Simulation summary

When the ordered SrS0.8Se0.2(100) surface (C2/m, no. 12) (18.4 Å film) is calculated with HSE06, the ionization energy is 4.01 eV.

We ran HISS on the (001) surface of Ti3Zn2N (P4132) (6.8 Å film) and found that its density of states within about 0.2 eV of the Fermi level is 0.514 states/eV per atom.

We ran r²SCAN on Cl_F in YSeF (yttrium fluoroselenide) (P4/nmm, no. 129) (1 in 16) and found that its lattice constant a is 3.894 Å, its lattice constant c is 7.141 Å, its mean distance from the doped site to its 8 nearest neighbours is 2.776 Å and its change in volume per atom is 1.935 %.

When the Ra2AuO3(100) surface (Immm, no. 71) (7.7 Å film) is calculated with HSE06, the calculated band gap is 0.00 eV.

When Be2Hf (P6/mmm, no. 191) is calculated with PET-OMAD-S (machine-learned potential), the formation energy is -0.16 eV per atom.

We ran MS-PBEl on Sb_S (site 3 of 3) in a sheet of ordered PtS1.5Se0.5 (1 in 18) (remark: doubtful: it includes the strain energy of another functional's geometry) and found that its substitution energy is 1.15 eV.

We ran HSE06 on the beta-silver aluminate(100) surface (8.0 Å film) and found that its calculated smallest direct gap is 2.704 eV.

When the Ta3W2Mo2(001) surface (P-1, no. 2) (11.9 Å film) is calculated with GGA-PBEsol, the density of states within about 0.2 eV of the Fermi level is 0.728 states/eV per atom.